DFT results

| formula | space group | system | method | result |
|---|---|---|---|---|
| rock salt indium arsenide | No. 225 | - | DFT-LDA | density of states within about 0.2 eV of the Fermi level 0.550 states/eV per atom; mean Fermi velocity 8.704 10⁵ m/s |
| Zr4HfC4As | No. 139 | - | DFT (PBEsol) | density of states within about 0.2 eV of the Fermi level 0.207 states/eV per atom |
| Ni5Sc | No. 191 | - | DFT (PBEsol) | density of states within about 0.2 eV of the Fermi level 1.052 states/eV per atom; spin polarisation near the Fermi level -16.73 %; largest spin moment on one atom 0.310 μB |
| Ta2Au | C2/m | on the lattice of V2Au | WC | density of states within about 0.2 eV of the Fermi level 0.717 states/eV per atom |
| Nb3V | Cmcm | -3% uniaxial strain along [001] | DFT-LDA | density of states within about 0.2 eV of the Fermi level 1.533 states/eV per atom |
| Al3Rh2Ru | No. 164 | - | r²SCAN+rVV10 | density of states within about 0.2 eV of the Fermi level 0.184 states/eV per atom |
| Al2SbBi | No. 166 | - | PBEsol+SOC | density of states within about 0.2 eV of the Fermi level 0.476 states/eV per atom |
| GaIr2B2 | No. 139 | - | DFT-LDA | density of states within about 0.2 eV of the Fermi level 0.431 states/eV per atom |